DFT results

We ran DFT-PBE on neutral V_Te (6-fold site) in GeSb4Te4 (space group P-3m1) (36-site supercell, all Δμ = 0 relative to the elemental phases) (remark: doubtful) and found that its E_form is 1.8 eV. Measurements on HfO2 (phase not stated) find a formation enthalpy of -1140 kJ/mol, or -3.94 eV/atom (298 K). We ran revPBE on t-HfO2 (remark: doubtful: it includes the strain energy of another functional's geometry) and found that its enthalpy of formation is -3.3 eV atom⁻¹.